Calculations on Hf2GaC (P6_3/mmc, no. 194) with GGA-PBEsol yield a heat of formation of -0.8 eV/atom.